Simulation summary

r²SCAN+rVV10 gives a surface Ni atom (bonded to 4 Si, and to C and Pt of the adsorbate; 0.3 Å above the adsorbate-free surface's top heavy atom) beside reacted Pt(MeCp)Me3 (split into C2H6Pt (on Ni and Si), C6H7 (on Ni and Si) and CH3 (on Si)) on clean NiSi(010) (Pnma setting, b the shortest axis) (coverage 0.89 per nm²) (remark: the thin slab distorts; the surface is metastable, as it has a lower form; other products may be lower) a length of the shortest nickel–silicon bond of 2.25 Å, a longest Ni–Si bond of 2.35 Å, a nickel–carbon bond distance to the adsorbate of 2.27 Å and a nickel–platinum bond distance to the adsorbate of 2.58 Å.